Calculated properties

tetragonal NiBNBi (space group P4/nmm, no. 129), two-dimensional crystal, 2-layer by PBE+D3(BJ) => cleavage energy E_cl 0.89 J/m²
orthorhombic TiIrO4 (space group Cmmm, no. 65), (010) slab, slab thickness = 12.9 Å by r²SCAN => DOS within ~0.2 eV of E_F 0.455 states/eV per atom
PtCuAl4 (space group I422), (100) surface, 12.2 Å film by PET-MAD-S 1.6 (machine-learned potential) => surface energy σ 1.59 J/m²
rhombohedral Ge7Si3 (space group R3m, no. 160) by PBE0@PBE => calculated widest DOS gap near the Fermi level E_F 1.584 eV, calculated E_LUMO − E_HOMO 1.584 eV
ZnTe (space group F-43m), (110) surface, 13.1 Å film by PBE => surface energy σ 0.24 J/m²; vs experiment: surface energy = 0.56 J/m² ((110) face, fracture energy, fracture experiments)
rhombohedral TaMo (space group R-3m, no. 166) by r²SCAN+rVV10 => DOS within ~0.4 eV of E_F 0.770 states/eV per atom
trigonal HfTiSSe3 (space group P3m1, no. 156), neutral native Ti interstitial (Ti_i), 24-atom cell, μ_i = μ_i(pure element) by r²SCAN (remark: doubtful: it includes the strain energy of another functional's geometry) => energy of formation -1.58 eV
rock salt thorium monosulphide, (110) slab, slab thickness = 6.0 Å by PBEsol (remark: doubtful) => DOS within ~0.2 eV of E_F 1.042 states/eV per atom
trigonal In2GaSeS3 (space group P3m1, no. 156), two-dimensional crystal, 2-layer by PBEsol+D3(BJ) => calculated energy band gap 0.00 eV
TlSe-type thallium indium telluride, Hg-for-Tl substitution (Hg_Tl), 1/8 substitution by MACE-MPA-0 (machine-learned potential) => substitution energy E_sub 0.85 eV
ferroelectric orthorhombic zirconium(IV) oxide, N-for-O substitution (N_O) (3-fold site), 1/16 substitution by HSE06@PBE (remark: doubtful) => calculated widest DOS gap near the Fermi level E_F 2.618 eV; vs experiment: undoped ZrO2 (phase not stated): band gap = 5.8 eV
1T-hafnium(IV) sulfide, two-dimensional crystal, 3-layer by optB88-vdW => IP 6.73 eV